At the scalar-relativistic MP2 level, the Mg–Zr pair (neutral atoms, isolated) (lowest electronic state found, unrestricted calculation) (remark: unlike r2SCAN's) shows a number of spin-up minus spin-down electrons with the atoms 1 Å apart of 0.00, a number of spin-up minus spin-down electrons with the atoms 1.4 Å apart of 0.00, a number of spin-up minus spin-down electrons with the atoms 1.5 Å apart of 0.00 and a number of spin-up minus spin-down electrons with the atoms 1.8 Å apart of 0.00. According to scalar-relativistic r²SCAN, the Y–Ir pair (neutral atoms, isolated) (lowest electronic state found, unrestricted calculation) has a number of spin-up minus spin-down electrons with the atoms 1 Å apart of 0.00, a number of spin-up minus spin-down electrons with the atoms 1.1 Å apart of 0.00, a number of spin-up minus spin-down electrons with the atoms 1.2 Å apart of 0.00, a number of spin-up minus spin-down electrons with the atoms 1.3 Å apart of 0.00, a number of spin-up minus spin-down electrons with the atoms 1.4 Å apart of 0.00 and a number of spin-up minus spin-down electrons with the atoms 1.5 Å apart of 0.00. According to scalar-relativistic r²SCAN, the N–Ta pair (neutral atoms, isolated) (lowest electronic state found, unrestricted calculation) (remark: spin-contaminated, so the true ground state's may differ) has a number of spin-up minus spin-down electrons with the atoms 0.7 Å apart of 2, a number of spin-up minus spin-down electrons with the atoms 0.9 Å apart of 2, a number of spin-up minus spin-down electrons with the atoms 1.3 Å apart of 0.00, a number of spin-up minus spin-down electrons with the atoms 1.4 Å apart of 0.00 and a number of spin-up minus spin-down electrons with the atoms 1.5 Å apart of 0.00. At the scalar-relativistic PBE0 level, the Cu–La pair (neutral atoms, isolated) (lowest electronic state found, unrestricted calculation) (remark: unlike r2SCAN's) shows a number of spin-up minus spin-down electrons with the atoms 0.3 Å apart of 2, a number of spin-up minus spin-down electrons with the atoms 0.35 Å apart of 2 and a number of spin-up minus spin-down electrons with the atoms 0.4 Å apart of 2. According to scalar-relativistic r²SCAN, the Zn–Kr pair (neutral atoms, isolated) (lowest electronic state found, unrestricted calculation) has a number of spin-up minus spin-down electrons with the atoms 0.6 Å apart of 2, a number of spin-up minus spin-down electrons with the atoms 0.7 Å apart of 0.00, a number of spin-up minus spin-down electrons with the atoms 0.8 Å apart of 0.00, a number of spin-up minus spin-down electrons with the atoms 0.9 Å apart of 0.00, a number of spin-up minus spin-down electrons with the atoms 1 Å apart of 0.00 and a number of spin-up minus spin-down electrons with the atoms 1.1 Å apart of 0.00. According to scalar-relativistic Hartree-Fock, the Be–Ti pair (neutral atoms, isolated) (lowest electronic state found, unrestricted calculation) (remark: unlike r2SCAN's) has a number of spin-up minus spin-down electrons with the atoms 0.1 Å apart of 4, a number of spin-up minus spin-down electrons with the atoms 0.15 Å apart of 0.00, a number of spin-up minus spin-down electrons with the atoms 0.2 Å apart of 0.00, a number of spin-up minus spin-down electrons with the atoms 0.25 Å apart of 0.00, a number of spin-up minus spin-down electrons with the atoms 1.4 Å apart of 4 and a number of spin-up minus spin-down electrons with the atoms 1.8 Å apart of 6. At the scalar-relativistic r²SCAN level, an isolated pair of neutral He and Hf atoms (lowest electronic state found, spin-unrestricted) shows a number of spin-up minus spin-down electrons with the atoms 1.4 Å apart of 2, a number of spin-up minus spin-down electrons with the atoms 1.5 Å apart of 2, a number of spin-up minus spin-down electrons with the atoms 1.6 Å apart of 2, a number of spin-up minus spin-down electrons with the atoms 1.8 Å apart of 2, a number of spin-up minus spin-down electrons with the atoms 2 Å apart of 2 and a number of spin-up minus spin-down electrons with the atoms 2.2 Å apart of 2. According to scalar-relativistic MP2, a free pair of neutral xenon atoms (lowest electronic state found, unrestricted calculation) (remark: unlike r2SCAN's) has a number of spin-up minus spin-down electrons with the atoms 0.9 Å apart of 0.00, a number of spin-up minus spin-down electrons with the atoms 1.5 Å apart of 0.00 and a number of spin-up minus spin-down electrons with the atoms 1.6 Å apart of 0.00. At the scalar-relativistic r²SCAN level, the Mg–Cr pair (neutral atoms, isolated) (lowest electronic state found, unrestricted calculation) shows a number of spin-up minus spin-down electrons with the atoms 0.15 Å apart of 2, a number of spin-up minus spin-down electrons with the atoms 0.2 Å apart of 2, a number of spin-up minus spin-down electrons with the atoms 0.25 Å apart of 2, a number of spin-up minus spin-down electrons with the atoms 0.3 Å apart of 2, a number of spin-up minus spin-down electrons with the atoms 0.35 Å apart of 2 and a number of spin-up minus spin-down electrons with the atoms 0.4 Å apart of 2. According to scalar-relativistic PBE0, the Rb–Au pair (neutral atoms, isolated) (lowest electronic state found, unrestricted calculation) (remark: unlike r2SCAN's) has a number of spin-up minus spin-down electrons with the atoms 0.45 Å apart of 2. According to scalar-relativistic ωB97M-V, an isolated pair of neutral Ti and Ba atoms (lowest electronic state found, spin-unrestricted) (remark: unlike r2SCAN's) has a number of spin-up minus spin-down electrons with the atoms 2 Å apart of 0.00. According to scalar-relativistic r²SCAN, the Mg–Mn pair (neutral atoms, isolated) (lowest electronic state found, unrestricted calculation) (remark: spin-contaminated, so the true ground state's may differ) has a number of spin-up minus spin-down electrons with the atoms 0.9 Å apart of 1, a number of spin-up minus spin-down electrons with the atoms 1 Å apart of 1, a number of spin-up minus spin-down electrons with the atoms 1.4 Å apart of 3, a number of spin-up minus spin-down electrons with the atoms 1.5 Å apart of 3, a number of spin-up minus spin-down electrons with the atoms 1.6 Å apart of 3 and a number of spin-up minus spin-down electrons with the atoms 2 Å apart of 5. At the scalar-relativistic r²SCAN level, an isolated pair of neutral Ru and La atoms (lowest electronic state found, spin-unrestricted) shows a number of spin-up minus spin-down electrons with the atoms 1.5 Å apart of 1, a number of spin-up minus spin-down electrons with the atoms 1.6 Å apart of 1, a number of spin-up minus spin-down electrons with the atoms 1.8 Å apart of 1 and a number of spin-up minus spin-down electrons with the atoms 2 Å apart of 1. According to scalar-relativistic r²SCAN, the V–Rh pair (neutral atoms, isolated) (lowest electronic state found, unrestricted calculation) has a number of spin-up minus spin-down electrons with the atoms 0.6 Å apart of 4, a number of spin-up minus spin-down electrons with the atoms 0.7 Å apart of 2, a number of spin-up minus spin-down electrons with the atoms 0.8 Å apart of 2, a number of spin-up minus spin-down electrons with the atoms 0.9 Å apart of 2, a number of spin-up minus spin-down electrons with the atoms 1 Å apart of 2 and a number of spin-up minus spin-down electrons with the atoms 1.1 Å apart of 2. At the scalar-relativistic r²SCAN level, the Li–Mo pair (neutral atoms, isolated) (lowest electronic state found, unrestricted calculation) shows a number of spin-up minus spin-down electrons with the atoms 1.4 Å apart of 3, a number of spin-up minus spin-down electrons with the atoms 1.5 Å apart of 5, a number of spin-up minus spin-down electrons with the atoms 1.6 Å apart of 5, a number of spin-up minus spin-down electrons with the atoms 1.8 Å apart of 5, a number of spin-up minus spin-down electrons with the atoms 2 Å apart of 5 and a number of spin-up minus spin-down electrons with the atoms 2.2 Å apart of 5. According to scalar-relativistic r²SCAN, an isolated pair of neutral Ca and Xe atoms (lowest electronic state found, spin-unrestricted) has a number of spin-up minus spin-down electrons with the atoms 0.7 Å apart of 0.00, a number of spin-up minus spin-down electrons with the atoms 0.8 Å apart of 0.00, a number of spin-up minus spin-down electrons with the atoms 0.9 Å apart of 0.00, a number of spin-up minus spin-down electrons with the atoms 1 Å apart of 0.00, a number of spin-up minus spin-down electrons with the atoms 1.1 Å apart of 4 and a number of spin-up minus spin-down electrons with the atoms 1.2 Å apart of 4.